{"compound": "TiTaMo2", "space_group": "Cmcm", "system": "(1 1 0) facet, thickness t = 10.3 Å", "method": "SOGGA", "work function [eV]": 4.09}
{"compound": "Ta4VMn5", "space_group": "P4/mmm", "system": "(1 0 1) facet, thickness t = 5.9 Å", "method": "PBEsol", "work function [eV]": 4.05}
{"compound": "BaCuSi", "space_group": "P4/nmm", "system": "(100) surface, 6.2 Å film", "method": "PBEsol", "work function [eV]": 2.14}
{"compound": "CrCo", "space_group": "Pmma", "system": "(0 0 1) facet, thickness t = 8.6 Å", "method": "r2SCAN", "work function [eV]": 4.26}
{"compound": "WMoIrAg", "system": "(001) film, about 10 Å thick (on the ordered crystal's own axes), with Nb for the outermost Mo", "method": "r2SCAN", "work function [eV]": 3.61}
{"compound": "BaIr2PdGa4", "space_group": "R-3m", "system": "(11-20) facet, thickness t = 8.5 Å", "method": "PBEsol", "work function [eV]": 3.96}
{"compound": "Nb2MnSi2", "space_group": "P4/mbm", "system": "(1 0 0) facet, thickness t = 12.6 Å", "method": "BEEF-vdW", "remark": "not the ground state", "work function [eV]": 4.10}
{"compound": "Rb2TcCl2I4", "space_group": "C2/m", "system": "(1 1 0) facet, thickness t = 6.1 Å", "method": "PBEsol", "work function [eV]": 5.18}